At the r2SCAN level, MgZr6O12 (R-3) shows a magnitude of CQ(Zr) of 23.2 MHz and a highest ν_NQR(Zr) of 6.39 MHz.